crystal	space group	case	theory	remark	maximum zone-center phonon frequency (no LO-TO splitting) [cm⁻¹]
monoclinic BaSe2Te	Cc	-	DFT (r2SCAN)	doubtful: it relaxed to a cell whose proportions differ from the given one's by over 8%; without LO-TO splitting	218
tetragonal MgZr3	I4/mmm	+0.75% (001) biaxial strain	EAM (force field)	without LO-TO splitting	301
NaCl-type MgSe	-	under an applied pressure of 1.5 GPa	DFT (r2SCAN)	without LO-TO splitting	196
orthorhombic AtBr3	Cmc21	-	rVV10	without LO-TO splitting	174
rhombohedral ordered Bi2Se0.5Te2.5	R-3m	uniaxial strain ε = +1.6% along [1-100]	DFT (LDA)	without LO-TO splitting	148
tetragonal ordered AuIn0.5Ga0.5Te2	I-4	under an applied pressure of 8 GPa	DFT (r2SCAN)	without LO-TO splitting	234
tetragonal MoWO5	I4mm	-	hybrid DFT (HSE06)	without LO-TO splitting	942
orthorhombic Ca4NAsTe	Cmcm	-	DFT-PBEsol	without LO-TO splitting	485
cubic ZrZn2Ga	Fm-3m	-	PET-OMat-S (machine-learned potential)	without LO-TO splitting	177
Sc3GaAl2N6	P3m1	-	DFT-PBEsol	without LO-TO splitting	765
monoclinic Rb2BaCd2O4	C2/m	-	DFT-PBEsol	without LO-TO splitting	484
ZrTa2Ge2Si4	C222	-	DFT-PBEsol	without LO-TO splitting	392
Cd2Ag3	Immm	-4.5% uniaxial strain along [001]	PET-OMat-S (machine-learned potential)	without LO-TO splitting	142
cubic CuAg3	Pm-3m	-	EAM (force field)	without LO-TO splitting	187
orthorhombic Ti2WSi6	C222	-	DFT (r2SCAN)	without LO-TO splitting	422
CdZn3Se3Te	Cm	+3% uniaxial strain along [001]	DFT (r2SCAN)	without LO-TO splitting	199
Fe2Ni2In	R-3m	-	SevenNet-0 (machine-learned potential)	without LO-TO splitting	194
rhombohedral Cd3Zn4Se7	R3m	+2% (0001) biaxial strain	DFT (r2SCAN)	without LO-TO splitting	235
cubic MnZrF6	-	-0.5% (001) biaxial strain	hybrid DFT (HSE06)	without LO-TO splitting	650
monoclinic RuGe2	C2/m	uniaxial strain ∥ [100]: +1%, transverse dimensions constant	DFT-PBEsol	without LO-TO splitting	325
beta-MoGe2	I4/mmm	uniaxial strain ε = -1.6% along [001]	DFT-PBEsol	without LO-TO splitting	279
β-Sn3N4	-	-	DFT (r2SCAN)	without LO-TO splitting	776
tetragonal KNa2SbO4	I-42m	-	PET-OMAD-S (machine-learned potential)	without LO-TO splitting	688
WRh	Pmma	-	PET-OMAD-S (machine-learned potential)	without LO-TO splitting	209
trigonal HfTaGaC	P-3m1	+1% (11-20) biaxial strain	DFT-PBEsol	without LO-TO splitting	665
Sc2Te3	Immm	-	DFT-PBEsol	without LO-TO splitting	236
monoclinic CaOCl	C2/m	-	DFT (r2SCAN)	without LO-TO splitting	842
B2Cl3I3	P-6	at 1.5 GPa	DFT (LDA)	without LO-TO splitting	928
MgSc2Pd3	P4/mmm	+3.6% uniaxial strain along [110]	PET-OMat-S (machine-learned potential)	without LO-TO splitting	276
tetragonal FrRb2TaO4	I-42m	fixed FrK2TaO4 cell	HISS	without LO-TO splitting	889
Pb3Hf2O7	I4/mmm	on the lattice of Ba3Hf2O7	revPBE0	without LO-TO splitting	619
tetragonal LaSbO4	I41/a	-	SevenNet-l3i5+D3(BJ) (machine-learned potential)	without LO-TO splitting	701